Computed values

| Compound | Space group | Theory | Result |
|---|---|---|---|
| Cs2CuNbS4 | Fddd | r²SCAN+rVV10 | barycentre of the filled part of the S 3p band referenced to the valence band edge E_v -2.54 eV |
| CuNiZr | I4mm | DFT (r2SCAN) | number of electrons in occupied 4d states per Zr atom 3.3; Zr 4d-band center vs. E_F (occupied states) -2.64 eV; number of electrons in occupied 3d states per Ni atom 8.9; Ni 3d-band center vs. E_F (occupied states) -1.94 eV; number of electrons in occupied 3d states per Cu atom 9.6; Cu 3d-band center vs. E_F (occupied states) -3.54 eV |
| barium indate | C2/m | DFT (r2SCAN) | rigidity modulus 39.2 GPa; elastic modulus (E) 101 GPa; Poisson ratio 0.29; density ρ 6.28 g/cm³; inverse volume compressibility 70.5 GPa; elastic anisotropy (universal index) 1.3 |
| Cu2In2S5Zn | Cm | DFT (r2SCAN) | bulk/shear modulus ratio 2.60; speed of longitudinal sound waves 4.92 km/s; shear wave velocity 2.48 km/s; mean sound velocity v_m 2.78 km/s; Debye temperature θ_D 301 K; κ_min 0.72 W/mK |
| HfNi10Sr | Pmmm | DFT (r2SCAN) | net spin moment with SOC 4.03 μB per formula unit |
| TiV(PO4)3 | R3c | r²SCAN shifted to the HSE06 gap | ordinary refractive index at 589 nm 2.30; c-axis refractive index at 589 nm 2.20 |
| Cs2O6PuY | Fm-3m | DFT (r2SCAN) | electron DOS mass m_de 21 m_e; 300 K effective density of conduction-band states N_C 2.4e+21 cm^-3; E(next same-spin CB) − E(lowest CB) 0.00 eV; effective mass of holes 6.7 m_e; valence band DOS mass 20 m_e; valence-band effective DOS at 300 K 2.2e+21 cm^-3 |
| xenotime-type scandium arsenate | - | DFT (r2SCAN) | magnitude of C_Q(As) 27.8 MHz; position of the highest-frequency peak in the arsenic NQR spectrum 13.9 MHz; EFG V_zz (O) 12.6 ×10²¹ V/m²; O quadrupolar asymmetry parameter η_Q 0.22; magnitude of C_Q(O) 7.83 MHz; position of the highest-frequency peak in the oxygen NQR spectrum 2.33 MHz |
| Ca2In3Ni | Pmm2 | DFT (r2SCAN) | plasma frequency 4.73 eV; square root of the mean-square Fermi velocity 6.44 ×10⁵ m/s; product of resistivity and mean free path 15.3 ×10⁻¹⁶ Ω m²; smallest intraband plasma frequency 3.86 eV; maximum plasma energy ħω_p 5.94 eV; ρ_0λ along the best axis 10.7 ×10⁻¹⁶ Ω m² |
| MoTaTi | C2/m | DFT (r2SCAN) | Fermi-level DOS including spin-orbit effects 0.91 per eV per atom |
| GaSe8Ti4 | F-43m | hybrid DFT (HSE06) | calculated smallest direct band-gap energy E_g,dir 1.07 eV |
| Ag2BaMg | R-3m | DFT (r2SCAN) | width of the hyperbolic frequency range 0.00 eV; interband ε_2 averaged over 800–2500 nm 24 |
| GeMnRh4Zn2 | P4/mmm | DFT (r2SCAN) | rigidity modulus 85.8 GPa; elastic modulus (E) 225 GPa; Poisson ratio 0.31; density ρ 10.3 g/cm³; inverse volume compressibility 197 GPa; elastic anisotropy (universal index) 0.31 |
| BiBr6K2Na | P21/c | r²SCAN+rVV10 | shortest Bi–Br distance 2.86 Å; shortest Na–Br distance 2.89 Å; shortest K–Br distance 3.25 Å |
| Cl6HgIn2Np | R3 | r²SCAN+U | formation energy per atom -1.41 eV atom⁻¹ |
| CoMnTi2 | P4/mmm | DFT (r2SCAN) | local magnetic moment on Ti -0.27 μB; local magnetic moment on Mn 0.33 μB; local magnetic moment on Co 0.90 μB |
| SrMgPt2Al | I-4m2 | DFT (r2SCAN) | shortest Mg–Pt distance 2.59 Å; shortest Pt–Al distance 2.59 Å; shortest Sr–Pt distance 3.29 Å |
| As3Ni4SbY2 | P-4m2 | DFT (r2SCAN) | mean Bader effective charge Q_B of Y 1.75 e; mean Bader effective charge Q_B of Ni -0.30 e; mean Bader effective charge Q_B of Sb -0.06 e; mean Bader effective charge Q_B of As -0.74 e |
| O8TiZr3 | I-42m | hybrid DFT (HSE06) | calculated smallest direct band-gap energy E_g,dir 5.20 eV; calculated band gap with SOC 5.12 eV |
| zirconium magnesium molybdate | Pna21 | hybrid DFT (HSE06) | calculated smallest direct band-gap energy E_g,dir 5.00 eV; calculated band gap with SOC 4.97 eV |
| C17H11MnN5S2 | C2/c | r²SCAN+rVV10 | number of electrons in occupied 3d states per Mn atom 5.2; barycentre of the filled part of the Mn 3d band referenced to the valence band edge E_v -2.10 eV; number of electrons in occupied 2p states per C atom 2.5; barycentre of the filled part of the C 2p band referenced to the valence band edge E_v -5.80 eV; number of electrons in occupied 2p states per N atom 3.6; barycentre of the filled part of the N 2p band referenced to the valence band edge E_v -4.97 eV |
| AsHf3Mo3P2 | P-62m | DFT (r2SCAN) | volume-normalised absorption cross-section of a small spherical particle in water over 400–700 nm 7.8 μm²/μm³; volume-normalised absorption cross-section of a small spherical particle in water over 700–1350 nm 3.4 μm²/μm³ |
| Hf5Ru4Sc | P4/mmm | DFT (r2SCAN) | Fermi-level DOS including spin-orbit effects 0.32 per eV per atom; atomisation energy per atom including spin-orbit effects 6.50 eV atom⁻¹ |
| K2O3Zn2 | P21/c | DFT (r2SCAN) | hole mass 5° off the bc-plane normal 0.60 m_e; hole effective mass along the b axis 1.9 m_e; hole effective mass m_h* at 5° from [001] 5.4 m_e |
| C2Hf3O | C2/m | DFT (r2SCAN) | elastic stiffness constant C46 11.2 GPa |
| Rb2PtI4 | I4/mmm | r²SCAN+rVV10 | energy above hull (E_hull) 46 meV per atom; cohesive energy E_c 2.97 eV atom⁻¹; density ρ 4.72 g/cm³; heat of formation with spin-orbit effects included -0.997 eV atom⁻¹ |
| AgAuY | P4/nmm | DFT (r2SCAN) | plasma frequency 4.30 eV; square root of the mean-square Fermi velocity 6.69 ×10⁵ m/s; product of resistivity and mean free path 18.8 ×10⁻¹⁶ Ω m²; smallest intraband plasma frequency 3.83 eV; maximum plasma energy ħω_p 4.51 eV; ρ_0λ along the best axis 16.9 ×10⁻¹⁶ Ω m² |
| F5MnMo | C2/c | r²SCAN+U | total magnetic moment per atom 0.29 μB/atom |
| NaO8Tl3W2 | P-3m1 | hybrid DFT (HSE06) | calculated E_g 4.46 eV |
| Hf3Se8U | C2/m | r²SCAN+rVV10 | average volume of uranium atoms by Bader partitioning 19.9 Å^3; average volume of hafnium atoms by Bader partitioning 13.3 Å^3; average volume of selenium atoms by Bader partitioning 33.1 Å^3 |
| CuF6HK | P1 | DFT (r2SCAN) | electron mass 20° off the [110] direction 9.2 m_e; electron mass 16° off the [1−11] direction 16 m_e; electron mass 15° off the [1−1−1] direction 40 m_e |
| CeO9Ta3 | C2/m | r²SCAN+U | mean Bader effective charge Q_B of Ce 2.25 e; mean Bader effective charge Q_B of Ta 3.05 e; mean Bader effective charge Q_B of O -1.27 e |